DFT results

Ni2ZnGaGe2 (R3m) by r²SCAN => energy of formation -0.21 eV per atom
AgCd$_{2}$InSe$_{4}$ (I-42m, tetragonal) by HSE06+D3 => volume 27.3 Å³ per atom
Ca2HfTiO6 (P21/m) by r²SCAN => volume 11.9 Å³ per atom
Ag$_{2}$In$_{2}$S$_{3}$Se (C2, monoclinic) by r2SCAN+rVV10 => bulk modulus 58 GPa
AlCaO$_{6}$SbSr (Pc, monoclinic) by DD-r2SCANH with spin-orbit coupling => computed band gap 6.18 eV
HfLi$_{2}$N$_{2}$ (P-3m1, trigonal) by HSE => computed band gap 2.94 eV
gallium monosulfide (R3m, rhombohedral) by the study of doping limits (r2SCAN+rVV10, against HSE06's band edges) => p-type doping limit above the valence-band top -0.47 eV, n-type doping limit below the conduction-band bottom -0.13 eV, higher doping limit -0.13 eV
weberite-type La$_{3}$O$_{7}$Ta, (011) slab, against: InP by band alignment (HSE06, as a correction to r2SCAN+rVV10) => barrier for electrons from InP by HSE06 at the most stable face 2.74 eV, barrier for holes from InP by HSE06 at the most stable face 1.05 eV, limiting barrier from InP by HSE06 1.05 eV